crystal, space group, case, lab value, method, remark, result
FeMnS2, "P-4m2, No. 115", -1% biaxial strain in the (001) plane, -, rev-vdW-DF2, not the ground state; doubtful, strain normal to the (001) plane 0.963 %
SnMg4Te4Se, "Cm, No. 8", -, -, PET-OMat-S+D3(BJ) (machine-learned potential), -, formation energy -0.70 eV/atom
In2NP, "R3m, No. 160", at 8 GPa, -, HSE06, -, density of states within about 0.2 eV of the Fermi level 0.059 states/eV per atom
ScTa2Ga4, I4/mmm, "+1.5% biaxial strain in the (001) plane, other dimensions held", -, r2SCAN, -, "density of states within about 0.2 eV of the Fermi level 0.365 states/eV per atom; energy relative to the unstrained cell 7.732 meV/atom; mean in-plane stress, positive in tension 4.630 GPa"
Ta3Pb, I-42m, -3% biaxial strain in the (110) plane, -, r2SCAN+rVV10, -, density of states within about 0.4 eV of the Fermi level 0.654 states/eV per atom
Mg3BN3, "P4/mmm, No. 123", "+2% biaxial strain in the (001) plane, other dimensions held", -, PBEsol, -, onset of strong absorption (10 per μm) 3.279 eV; reflectance at 589 nm 16.22 %; refractive index at 589 nm 2.341; extinction coefficient at 589 nm 0.121; refractive index at 193 nm 2.292; extinction coefficient at 193 nm 1.007
Ni5IrTaTi, "Pmm2, No. 25", "-1.5% biaxial strain in the (010) plane, other dimensions held", -, PBEsol, -, "energy relative to the unstrained cell 9.927 meV/atom; mean in-plane stress, positive in tension -9.091 GPa"
MgHg3S2Se2, "Cmm2, No. 35", -, -, r2SCAN, doubtful: two programs disagree under PBEsol, extinction coefficient at 589 nm 0.456
SeO2Cl2, Fdd2, -, -, SevenNet-l3i5+D3(BJ) (machine-learned potential), doubtful: it relaxed to a cell whose proportions differ from the given one's by over 8%, volume 22.4 Å³/atom
kesterite ZnAg2SiS4, -, "-4.5% biaxial strain in the (001) plane, other dimensions held", "unstrained ZnAg2SiS4 (monoclinic, Pc): band gap 3.28 eV (direct)", AM05, -, theoretical smallest direct gap 2.284 eV
Al4Pt2WTi, "Pmm2, No. 25", -, -, EAM (force field), -, bulk modulus 122 GPa
PtVTiS6, "Cm, No. 8", -, -, r2SCAN+rVV10, -, magnetic moment 0.11 μB/atom
TaGe2, "I4/mmm, No. 139", -, -, r2SCAN, -, longitudinal speed of sound in a polycrystal 5.495 km/s; transverse speed of sound in a polycrystal 3.444 km/s; elastic Debye temperature 447.4 K
Ga2B2N3As, "P3m1, No. 156", at 4 GPa, -, r2SCAN+rVV10, -, change in volume -8.780 %
C10H8N2, "P21/c, No. 14", at 4.5 GPa, -, r2SCAN+rVV10, -, electron effective mass 3.04 m_e
RuTi2Ge2, "P4/mbm, No. 127", -, -, PBEsol+DMFT, -, theoretical band gap 0.00 eV
Al8GaInAs4P6, "Pm, No. 6", -, -, PET-MAD-S 1.6 (machine-learned potential), -, volume 21.9 Å³/atom
CuScSeTe, R3m, -, -, r2SCAN, -, theoretical band gap 0.19 eV
Cr2N, "I41/amd, No. 141", -, Cr2N (P-31m): formation enthalpy -125.52 kJ/mol (298 K), r2SCAN, doubtful, formation energy -0.18 eV/atom
Ag2VPO6, C2/m, -, -, PBEsol, doubtful, electron effective mass 3.27 m_e
CuPt5, "Amm2, No. 38", -, -, MEAM (force field), -, volume 14.7 Å³/atom
Sn3PtS7Te, R3m, +3% uniaxial strain along [0001], -, HSE06, -, theoretical band gap 1.23 eV
Ag4Cu5, I4/mmm, -, -, MACE-MPA-0 (machine-learned potential), -, formation energy 0.04 eV/atom
keatite (SiO2), -, -4.5% uniaxial strain along [110], "SiO2 (amorphous): electron mass 0.5 m_e (film, tunnelling effective mass, thermally grown thin oxide, Fowler-Nordheim tunnelling)", r2SCAN, -, electron effective mass 0.53 m_e
IrCo3Ti4Sb4, "P-43m, No. 215", -, -, mBJ, -, onset of strong absorption (10 per μm) 1.745 eV; reflectance at 589 nm 60.40 %; refractive index at 589 nm 6.153; extinction coefficient at 589 nm 3.314; refractive index at 193 nm 1.599; extinction coefficient at 193 nm 2.009
MoWTi2S8, "Pmm2, No. 25", -, -, LDA, doubtful: it includes the strain energy of another functional's geometry, formation energy -1.17 eV/atom
PbNiLu, "P63mc, No. 186", -, -, PET-OMat-S (machine-learned potential), -, formation energy -0.37 eV/atom
C3H3BrO2, "Cmc21, No. 36", at 4 GPa, -, r2SCAN+D3(BJ), -, median energy of the optical transitions 8.562 eV
InCo4NiSe8, F-43m, -, -, PBEsol, -, density of states within about 0.4 eV of the Fermi level 0.556 states/eV per atom; shear modulus (Hill average) 27.14 GPa; Young's modulus (Hill average) 74.87 GPa; elastic constant C11 150.5 GPa; elastic constant C12 79.98 GPa; elastic constant C44 22.77 GPa
C15 Co2Zr, -, -, -, r2SCAN, without LO-TO splitting, highest zone-center phonon 304 cm-1
Zn4SSePo2, "I-42m, No. 121", +2% uniaxial strain along [110], -, HSE06, -, lattice constant a 6.015 Å; lattice constant c 11.77 Å; density 6.165 g/cm³; mean distance to the nearest neighbour 2.501 Å; shortest distance from Se to its first shell of neighbours 2.535 Å; longest distance from Se to its first shell of neighbours 2.557 Å
Co6Sn5Al, Cmmm, "+3.6% biaxial strain in the (010) plane, other dimensions held", -, HSE06, -, theoretical band gap 0.00 eV